## perovskite CaHfS3
BEEF-vdW results
calculated largest energy gap near the Fermi level: 1.624 eV
calculated HOMO-LUMO energy gap ΔEHL: 1.624 eV

## RbGdTe4 (P4/nbm), Sr substituting for Gd, 1 in 4
PBEsol results
lattice constant a: 6.747 Å
lattice parameter c: 9.266 Å
mean dopant–neighbour distance over the 8 closest atoms: 3.337 Å
per-atom volume change ΔV/V0: 1.680 %

## InAl4As4Sb (R3m, no. 160), neutral interstitial In (In_i), 40-atom supercell, referenced to the pure elements
PET-OMat-S+D3(BJ) (machine-learned potential) results
defect formation enthalpy ΔHf: 2.59 eV

## Pd8PtTe6 (Pm, no. 6), dopant pair: middle
optB86b-vdW results
electronic density of states near the Fermi level (within about 0.4 eV): 0.547 states/eV per atom

## LaAg5Zn7 (C2, no. 5)
HISS results
electronic density of states near the Fermi level (within about 0.4 eV): 0.379 states/eV per atom

## SrAuZnSi2 (I-4m2, no. 119), neutral Sr vacancy (V_Sr), 25-atom supercell, referenced to the pure elements
PET-MAD-S 1.6 (machine-learned potential) results
defect formation enthalpy ΔHf: 3.44 eV

## RbAlPH (P63mc), (11-20) surface, 9.9 Å film
HSE03 results
E_vac − E_CBM: 1.55 eV

## MgLaPd2Al (P4/nmm), (100) surface, 8.5 Å film
PBEsol results
work function φ: 3.66 eV

## HfCoPt2 (I4/mmm, no. 139)
PET-OMat-S (machine-learned potential) results
C44: 103.7 GPa
ν (Hill average): 0.320
vL (polycrystal): 4.303 km/s
shear sound speed (polycrystalline): 2.215 km/s
Debye temperature derived from elastic moduli: 296.4 K

## gamma-MnO2 (C2/m), (001) surface, 10.5 Å film
LDA results
remark: not the ground state
E_vac − E_CBM: 6.92 eV
lab value: MnO2 (β, P42/mnm): electron affinity = 5.29 eV (pyrolytic, n-type, high vacuum after heat treatment)

## Ga7P3As4 (Imm2, no. 44), Be dopant on a Ga site (Be_Ga) (site 4 of 7), 1-in-14 replacement
r²SCAN+rVV10 results
ΔE_sub: 0.92 eV

## YZnSn (P6_3/mmc, no. 194), Pb dopant on a Sn site (Pb_Sn), 1-in-12 replacement
r²SCAN+SOC results
electronic density of states near the Fermi level (within about 0.4 eV): 0.173 states/eV per atom

## GaBNP (C2/m)
MS1 results
remark: doubtful: it includes the strain energy of another functional's geometry
ΔHf: -0.30 eV/atom

## Au7Zn (Fm-3m, no. 225), Hg dopant on a Zn site (Hg_Zn), 1-in-4 replacement
SCAN+rVV10 results
remark: doubtful: it includes the strain energy of another functional's geometry
ΔE_sub: 0.57 eV

## (11-20)-oriented Y2PtTe surface (R-3m, no. 166), thickness t = 8.2 Å
r²SCAN results
average nearest-neighbor distance: 2.810 Å
distance between the top and bottom atomic planes of the slab: 6.743 Å
shortest nearest-neighbor distance: 2.687 Å

## Y3Ir2In4 (P-6)
HSE06 results
electronic density of states near the Fermi level (within about 0.4 eV): 0.454 states/eV per atom
Hill-averaged shear modulus GH: 39.28 GPa
VRH Young's modulus: 103.3 GPa
C11: 144.4 GPa
C12: 54.54 GPa
C13: 83.82 GPa